Calculated properties

a-Al₂O₃ with an OH site density of 7.2 sites/nm², reaction O-H* + Ru(EtCp)2 → O-Ru(EtCp)* + EtCpH (Ru(EtCp)2 = bis(ethylcyclopentadienyl)ruthenium) at a full inhibitor layer of acetylacetone (enol) (bound by Hacac + OH* → C5H7O2* + H2O; 3.6 per nm²), surface cell area 1.11 nm², p = 10 Pa
functional: transition-state theory on r²SCAN+rVV10
remark: not checked against measurements; crowded by its periodic images; from a constrained structure, not a true saddle; one patch of a glass that a learned potential made; the final products' energy is unknown; the slab has a lower form; with estimated vibrations
log₁₀ of the net reaction rate per surface site (s⁻¹) at 150 °C, side reactions ignored: -50.4
log₁₀ of the net reaction rate per surface site (s⁻¹) at 250 °C, side reactions ignored: -41.2
log₁₀ of the net reaction rate per surface site (s⁻¹) at 350 °C, side reactions ignored: -35.0

amorphous TiO2 with 4.1 OH per nm², reaction [C5H5N]H* + Ru(EtCp)2 → [C5H5N]Ru(EtCp)* + EtCpH (Ru(EtCp)2 = bis(ethylcyclopentadienyl)ruthenium) at a full inhibitor layer of pyridine (bound by pyridine + H* → C5H6N*; 1.4 per nm²), 1.46 nm² cell, gas at 10 Pa
functional: transition-state theory on rev-vdW-DF2//r²SCAN+rVV10
remark: not checked against measurements; one patch of a glass that a learned potential made; the reference layer relaxed to a lower form; with estimated vibrations
log₁₀ of the net reaction rate per surface site (s⁻¹) at 150 °C, side reactions ignored: -22.8
log₁₀ of the net reaction rate per surface site (s⁻¹) at 250 °C, side reactions ignored: -18.8
log₁₀ of the net reaction rate per surface site (s⁻¹) at 350 °C, side reactions ignored: -16.0

clean TiN(100), reaction [C4H9S]* + Hf(NMe2)4 → NMe2* + [C4H9S]Hf(NMe2)3 (Hf(NMe2)4 = tetrakis(dimethylamido)hafnium) at a full inhibitor layer of butanethiol (bound by BuSH → C4H9S* + ½ H2; 5.6 per nm²), surface cell area 1.78 nm², p = 10 Pa
functional: transition-state theory on optB88-vdW//r²SCAN+rVV10
remark: not checked against measurements; from a constrained structure, not a true saddle; its electronic state is in doubt; the final products' energy is unknown; the reference layer relaxed to a lower form; with estimated vibrations
log₁₀ of the net reaction rate per surface site (s⁻¹) at 150 °C, side reactions ignored: -83.1
log₁₀ of the net reaction rate per surface site (s⁻¹) at 250 °C, side reactions ignored: -68.7
log₁₀ of the net reaction rate per surface site (s⁻¹) at 350 °C, side reactions ignored: -58.8

pristine Ru(0001), reaction Hf(NMe2)4 → Hf(NMe2)3* + NMe2* (Hf(NMe2)4 = tetrakis(dimethylamido)hafnium) at a full inhibitor layer of ethanol (bound by EtOH → C2H5O* + ½ H2; 5.7 per nm²), less one molecule per cell,, surface cell area 1.57 nm², p = 10 Pa
functional: transition-state theory on rev-vdW-DF2//r²SCAN+rVV10
remark: not checked against measurements; a product has no bond to the surface, and might desorb; an unconfirmed saddle; the inhibitors move aside, over an unknown barrier; the product can fall back, so it assumes a further step that takes 1 s; with estimated vibrations
log₁₀ of the net reaction rate per surface site (s⁻¹) at 150 °C, side reactions ignored: -17.5
log₁₀ of the net reaction rate per surface site (s⁻¹) at 250 °C, side reactions ignored: -15.4
log₁₀ of the net reaction rate per surface site (s⁻¹) at 350 °C, side reactions ignored: -15.1

amorphous WO₃ surface bearing 4.1 OH groups per square nanometer, a model of the native oxide on W metal, reaction O-H* + Hf(NMe2)4 → O-Hf(NMe2)3* + HNMe2 (Hf(NMe2)4 = tetrakis(dimethylamido)hafnium) at a full inhibitor layer of bis(dimethylamino)dimethylsilane (bound by SiMe2(NMe2)2 + 2 H* → SiC4H13N* + C2H7N; 2.0 per nm²), less one molecule per cell,, surface cell area 1.46 nm², p = 10 Pa
functional: transition-state theory on optB88-vdW//r²SCAN+rVV10
remark: not checked against measurements; from a constrained structure, not a true saddle; one patch of a glass that a learned potential made; the true top may be higher; with estimated vibrations
log₁₀ of the net reaction rate per surface site (s⁻¹) at 150 °C, side reactions ignored: -4.2
log₁₀ of the net reaction rate per surface site (s⁻¹) at 250 °C, side reactions ignored: -4.4
log₁₀ of the net reaction rate per surface site (s⁻¹) at 350 °C, side reactions ignored: -4.5

pristine W(110), reaction Hf(NMe2)4 → C8H23HfN4* + H* (by C-H scission; Hf(NMe2)4 = tetrakis(dimethylamido)hafnium) at a full inhibitor layer of methanesulfonic acid (bound by MeSO3H → CH3SO3* + ½ H2; 6.1 per nm²), less one molecule per cell,, surface cell area 1.48 nm², p = 10 Pa
functional: transition-state theory on r²SCAN+rVV10
remark: not checked against measurements; a lower path may exist; a product has no bond to the surface, and might desorb; an unconfirmed saddle; assumes that the H is carried off; its electronic state is in doubt; the inhibitors move aside, over an unknown barrier; with estimated vibrations
log₁₀ of the net reaction rate per surface site (s⁻¹) at 150 °C, side reactions ignored: -15.8
log₁₀ of the net reaction rate per surface site (s⁻¹) at 250 °C, side reactions ignored: -14.1
log₁₀ of the net reaction rate per surface site (s⁻¹) at 350 °C, side reactions ignored: -12.9

amorphous SiO2 with 4.1 OH per nm², reaction O-H* + MoO2Cl2 → O-MoO2Cl* + HCl at a full inhibitor layer of 1,3-dimethylimidazol-2-ylidene (bound by IMe + H* → C5H9N2*; 0.7 per nm²), 1.45 nm² cell, gas at 10 Pa
functional: transition-state theory on optB88-vdW//r²SCAN+rVV10
remark: not checked against measurements; includes a rearrangement of the surface; one patch of a glass that a learned potential made; the slab has a lower form; with estimated vibrations
log₁₀ of the net reaction rate per surface site (s⁻¹) at 250 °C, side reactions ignored: 2.0
log₁₀ of the net reaction rate per surface site (s⁻¹) at 400 °C, side reactions ignored: 1.8
log₁₀ of the net reaction rate per surface site (s⁻¹) at 550 °C, side reactions ignored: 1.4

pristine Mo(110), reaction [C5H13O2Si]* + Ru(EtCp)2 → EtCp* + [C5H13O2Si]Ru(EtCp)* (Ru(EtCp)2 = bis(ethylcyclopentadienyl)ruthenium) at a full inhibitor layer of trimethoxy(propyl)silane (bound by Si(nPr)(OMe)3 → SiC5H13O2* + CH2O* + ½ H2; 2.0 per nm²), surface cell area 1.54 nm², p = 10 Pa
functional: transition-state theory on rev-vdW-DF2//r²SCAN+rVV10
remark: not checked against measurements; from a constrained structure, not a true saddle; the final products' energy is unknown; with estimated vibrations
log₁₀ of the net reaction rate per surface site (s⁻¹) at 150 °C, side reactions ignored: -40.3
log₁₀ of the net reaction rate per surface site (s⁻¹) at 250 °C, side reactions ignored: -32.9
log₁₀ of the net reaction rate per surface site (s⁻¹) at 350 °C, side reactions ignored: -27.8